Calculated properties

Crystal	Space group	Case	Method	Remark	Result
hexagonal lanthanum oxide	P-3m1	nitrogen-germanium pair (NO–GeLa)	HSE06 hybrid DFT	the host may rearrange around Ge_La–N_O(-2)	net magnetic moment of the defect with charge -2 0 μ_B
cadmium silicon phosphide chalcopyrite(110) slab	-	P termination above CdSi	r2SCAN meta-GGA	-	outward relaxation of surface P atoms relative to the slab center 0.30 Å
Rh0.25V0.75O2	Pmma	random solid solution	HSE06 hybrid DFT	The cell didn't keep the structure that is given, since the atoms of one kind of site moved 0.17 Å together, so its values are those of a distorted form	calculated bandgap 0.78 eV
monoclinic MgSeO3·2H2O(001) slab	P2_1/c	O termination above OH	r2SCAN meta-GGA	-	energy of occupied surface states above the valence band maximum 0.39 eV; half the trace of the surface stress tensor (tensile positive) 0.4 N/m